DFT results

1. Cu1 In1 Y4 (P2₁/m, #11), (001) facet, 8.4 Å thick film: HISS (remark: doubtful: it includes the strain energy of another functional's geometry) E_surf 1.25 J/m^2
2. As1 In6 Sb5 (P4mm, #99): rMS-RPBEl density of electronic states g(E) within roughly 0.4 eV on either side of the Fermi level 0.414 states/eV per atom